Simulation summary

Q: What does N12 give for O at the C position (next to 1 Hf and 5 Ti) in Hf<sub>2</sub>Ti<sub>3</sub>C<sub>4</sub> in C2/m (substituted fraction x = 1/12)?
A: The density of states within about 0.4 eV of the Fermi level is 0.324 states/eV per atom.

Q: What does LDA give for Hf6MnVN2 in Amm2?
A: The density of states within about 0.4 eV of the Fermi level is 1.074 states/eV per atom, the spin polarisation near the Fermi level is -10.23 % and the largest spin moment on one atom is 2.120 μB.

Q: What does rev-vdW-DF2 give for Ca<sub>3</sub>SnGe<sub>5</sub>P<sub>6</sub> in Cm?
A: The density of states within about 0.4 eV of the Fermi level is 0.107 states/eV per atom and the energy of mixing from CaGe2P2 and CaSn2P2 in the R-3m structure is 5.081 meV/atom.

Q: What does SCAN give for Zn<sub>3</sub>PbS<sub>4</sub> in Pm-3m?
A: The density of states within about 0.4 eV of the Fermi level is 0.142 states/eV per atom.

Q: What does r2SCAN+SOC give for S substituting for Se in Pd5InSe in P4/mmm (1 in 4)?
A: The density of states within about 0.4 eV of the Fermi level is 0.407 states/eV per atom.

Task: estimate the SOGGA11 result for In at the Sn position in Au<sub>5</sub>Ag<sub>5</sub>Sn<sub>2</sub> in C2/m (substituted fraction x = 1/6).
Answer: density of states within about 0.4 eV of the Fermi level 0.292 states/eV per atom

Task: estimate the HSE06 result for neutral interstitial H in BaAu<sub>2</sub>Ga<sub>2</sub> in I4/mmm (simulation box of 25 atoms).
Answer: density of states within about 0.4 eV of the Fermi level 0.412 states/eV per atom

Q: What does r2SCAN+D3(BJ) give for a neutral S-on-Se antisite (site 4 of 4) in W<sub>3</sub>VS<sub>4</sub>Se<sub>4</sub> in Cm (simulation box of 24 atoms)?
A: The density of states within about 0.4 eV of the Fermi level is 0.279 states/eV per atom.

Task: estimate the PBEsol result for Ag substituting for Bi in Zr6BiSb in Pm-3 (1 in 4).
Answer: density of states within about 0.4 eV of the Fermi level 1.263 states/eV per atom

Q: What does r²SCAN give for La at the U position in U<sub>2</sub>PtC<sub>2</sub> in I4/mmm (substituted fraction x = 1/10)?
A: The density of states within about 0.4 eV of the Fermi level is 0.960 states/eV per atom, the spin polarisation near the Fermi level is 60.30 %, the net spin moment of the cell is 13.08 μB and the largest spin moment on one atom is 1.592 μB.

Task: estimate the HSE06 result for Ni substituting for Au (next to 4 Au and 8 Pd) in TiPd4Au3 in C2/m (1 in 12).
Answer: density of states within about 0.4 eV of the Fermi level 0.415 states/eV per atom

Task: estimate the HSE06 result for a neutral Nb-on-Cr antisite in Nb<sub>3</sub>Cr in Fm-3m (simulation box of 32 atoms).
Answer: density of states within about 0.4 eV of the Fermi level 0.961 states/eV per atom

Task: estimate the HSE06 result for Hg at the In position (11-fold site) in ScAuIn<sub>5</sub> in P4/mmm (substituted fraction x = 1/20).
Answer: density of states within about 0.4 eV of the Fermi level 0.362 states/eV per atom

Q: What does r²SCAN give for Ge at the As position (8-fold site) in Zr<sub>3</sub>Ti<sub>4</sub>As<sub>4</sub> in Immm (8.33% Ge substitution)?
A: The density of states within about 0.4 eV of the Fermi level is 0.635 states/eV per atom.

Q: What does r²SCAN give for In at the Al position (site 2 of 2) in Al<sub>4</sub>Zr<sub>2</sub>C<sub>5</sub> in R-3m (8.33% In substitution)?
A: The density of states within about 0.4 eV of the Fermi level is 0.148 states/eV per atom.

Q: What does PBEsol give for a neutral Cu vacancy defect (5-fold site) in Ba<sub>2</sub>MgCu<sub>3</sub>As<sub>4</sub> in P-4m2 (simulation box of 30 atoms)?
A: The density of states within about 0.4 eV of the Fermi level is 0.278 states/eV per atom.